Calculated properties

With LC-ωPBE-D3(BJ)/SMD//B3LYP-D4, we obtain for the aqueous cleavage of the Si-Si bond of Si(SiH3)(CH3)(OH)-SiH3 (a cluster model of silicon with carbon) by water (neat H₂O, direct path not via an adduct, 3 added explicit H₂O) (remark: this method missed its lab check; in ωB97M-V/SMD it lies below a neighboring minimum, so is no barrier from that side) a Gibbs energy of the second transition state relative to the separated reactants (2 H transfers, 25 °C) of 89.6 kJ/mol. Calculations on the splitting of the SiF-Si bond by HF$_{2}$⁻ beneath the dimer of a water-solvated nine-atom Si(100) cage with dangling bonds saturated by hydrogen (plus 3 explicit H2O, etchant conc. 1 M, proceeding associatively) with r²SCAN-D4/SMD//B3LYP-D4 (remark: this method missed its lab check; no saddle was found, so a constrained structure stands in for it; in ωB97M-V/SMD it lies below a neighboring minimum, so is no barrier from that side) yield a Gibbs energy of the second transition state relative to the separated reactants (Si-Si breaks, 25 °C) of 55.0 kJ/mol.